Calculated properties

With HSE06, we obtain for U2W (I4/mmm) a density of states within about 0.4 eV of the Fermi level of 1.424 states/eV per atom.

With PBEsol, we obtain for a selenium dopant on an iodine site in FrIBrCl (#160) (1/8 substitution) a calculated widest gap near the Fermi level of 1.337 eV and a calculated gap between filled and empty levels of 0.000 eV.

Calculations on a cadmium dopant on a silver site (next to 9 Ag and 5 Sc) in Ag3Sc2 (#139) (1/15 substitution) with r2SCAN+SOC yield a density of states within about 0.4 eV of the Fermi level of 0.634 states/eV per atom.

Calculations on the (010) surface of MoCuO4-III (d_slab = 4.8 Å) with PET-OMat-S (machine-learned potential) (remark: not the ground state) yield a surface energy of 0.26 J/m².